Calculated properties

[r²SCAN+rVV10] β-Si3N4(0001) surface with 6.0 NH2 and 6.0 NH groups per nm², surface N atom (bonded to 2 Si, and to Hf of the adsorbate; 1.5 Å below the adsorbate-free surface's top heavy atom) beside the adsorbed product of the step N-H* + N-HfCl3* → (N)2HfCl2* + HCl (earlier: HfCl4 binds at N-H and loses Cl as HCl), coverage 0.67 per nm² (remark: the product may have lower forms): minimum N–Si bond length = 1.68 Å, maximum bond distance r_max(N–Si) = 1.69 Å, N–Hf bond length to the adsorbate = 2.06 Å
[r²SCAN+rVV10] bare NiSi(010), in the setting Pnma, whose b is the shortest axis, N atom (in H7NSi3; bonded to 3 Si, and to Si of the surface) of reacted trisilylamine (split into H7NSi3 (on Ni and Si), H (on Si) and H (on Ni)), coverage 0.89 per nm² (remark: the thin slab distorts; the surface is metastable, as it has a lower form; other products may be lower): minimum N–Si bond length = 1.81 Å, maximum bond distance r_max(N–Si) = 1.88 Å, adsorbate–substrate bond distance d(N–Si) = 1.88 Å, height z (z = 0 at the top heavy atom of the adsorbate-free surface) = 1.7 Å